Formula & Symmetry & Theory & Remark & Magnetic moment per atom [Bohr magnetons per atom] \\
\hline
La₃Cd₂I & P4/mmm, tetragonal & PBE & - & 0.01 \\
CuFeBr4 & P-42c & r2SCAN+U+rVV10 & - & 0.00 \\
LaPtAlO & P4/nmm, tetragonal & PBE & - & 0.00 \\
DyIrSn & P6̄2m, hexagonal & r2SCAN & 4f moments left out & 0.00 \\
Mn₂ZrSe₄ & Cmmm, orthorhombic & r2SCAN+rVV10 & - & 0.00 \\
pentalithium aluminate & P222₁, orthorhombic & r2SCAN & - & 0.00 \\
Lu₂VMoO₇ & Imma, orthorhombic & r2SCAN+U & the magnetic order is undecided & 0.27 \\
PbLa2Se4 & I-42d & HSE06+D3 & - & 0.00 \\
ReCoB & P6̄2m, hexagonal & r2SCAN & - & 0.47 \\
Sr₃Si₂O₇ & I4/mmm, tetragonal & PBE & - & 0.00 \\
Rh₂TaGa & Fm3̄m, cubic & r2SCAN & - & 0.14 \\
La₂BeSi₃O₁₀ & P3₂, trigonal & r2SCAN & - & 0.00 \\
Ca₄N₃ & I4̄3d, cubic & r2SCAN & - & 0.13 \\
BiUTaO₆ & P1̄, triclinic & r2SCAN & the magnetic order is undecided & 0.22 \\
La2AlVO6 & P21/c & r2SCAN+U & - & 0.00 \\
η-aluminum fluoride & - & PBE & - & 0.00 \\